Within r2SCAN+rVV10, bis(ethylcyclopentadienyl)ruthenium adsorbed on a full inhibitor layer of CF3COOH (bound by CF3COOH + OH* → C2O2F3* + H2O; 3.4 per nm²), less one molecule per cell, on amorphous SiO₂ film surface with an areal OH density of 4.1/nm² (1.45 nm² supercell) (remark: one patch of a glass that a learned potential made; the slab has a lower form) is found to have a shortest distance from the molecule's H to the surface's O of 2.54 Å, a height of the precursor's Ru above the undisturbed layer's top heavy atom of -0.7 Å and a net Bader charge of the adsorbed molecule of 0.05 e.

H2 adsorbed on a full inhibitor layer of butylphosphonic acid (bound by BuPO3H2 + OH* → PC4H10O3* + H2O; 3.4 per nm²) on amorphous TiO2 with 4.1 OH per nm² (1.46 nm² cell) was studied in r2SCAN+rVV10 (remark: one patch of a glass that a learned potential made), where its shortest distance from the molecule's H to the surface's O equals 2.56 Å and its net Bader charge of the adsorbed molecule equals 0.00 e.